Calculated properties

Compound & Symmetry & Functional & Remark & Formation energy [eV/atom] \\
\hline
PbMgSSe & #156 & TPSS & doubtful: it includes the strain energy of another functional's geometry & -0.84 \\
Al2Hf3Ba3C2 & #115 & r2SCAN+rVV10 & doubtful: it includes the strain energy of another functional's geometry & 0.21 \\